Simulation summary

## β-Ga2O3, Be–Zr complex (Be_Ga–Zr_Ga), charge +1, spin 1/2, on the Ga site with 4 O at a mean 1.84 Å and the Ga site with 6 O at a mean 2.00 Å, about C1 symmetry, nucleus: Zr with 6 O at 2.02 to 2.16 Å, part of the defect, 4.69 Å from the atom with the most spin
r2SCAN on HSE06 geometries results
C_Q(⁹¹Zr): -29.3 MHz
site spin magnetisation (Voronoi-cell integration): 0.000 electrons

## zircon (ZrSiO4), N–vacancy complex (N_O–V_O), charge 0, spin 1/2, about Cs symmetry, nucleus: Zr with 1 N at 2.11 Å and 7 O at 2.14 to 2.34 Å, 3.55 Å from the atom with the most spin
PBEsol on HSE06 geometries results
remark: this charge is never the stable one
C_Q(⁹¹Zr): -31.8 MHz
site spin magnetisation (Voronoi-cell integration): 0.026 electrons

## HfZrO4 (Pc), Al on Hf's site next to Ga on Hf's site, polar orthorhombic phase, Hf and Zr in alternate (001) planes, charge -1, spin 1/2, about C1 symmetry, nucleus: Zr with 7 O at 2.02 to 2.31 Å, 2.22 Å from the atom with the most spin
PBEsol on HSE06 geometries results
remark: this charge is never the stable one; the sign means little, as η is near 1
C_Q(⁹¹Zr): -31.1 MHz

## m-ZrO2, Ti–F complex (Ti_Zr–F_i), charge -2, spin 1/2, about C1 symmetry, nucleus: Zr with 7 O at 2.03 to 2.33 Å, 3.74 Å from the atom with the most spin
r2SCAN on HSE06 geometries results
remark: not checked against measurements
C_Q(⁹¹Zr): -34.7 MHz

## α-Al2O3 (R-3c, #167), Si–Zr complex (Si_Al–Zr_Al), charge -1, spin 1/2, about C1 symmetry, nucleus: Zr with 6 O at 2.10 to 2.23 Å, part of the defect and with the most spin
DD-PBE0 on HSE06 geometries results
remark: not checked against measurements; this charge is never the stable one
C_Q(⁹¹Zr): 28.7 MHz

## HfO2 (Pca21), Zr on Hf's site next to Zr on Hf's site, charge -1, spin 1/2, about C1 symmetry, nucleus: Zr with 7 O at 2.08 to 2.27 Å, part of the defect and with the most spin
DFT-HSE06 results
remark: not checked against measurements; the electron may be partly the host's own
C_Q(⁹¹Zr): 26.6 MHz
EFG asymmetry (V_xx − V_yy)/V_zz: 0.35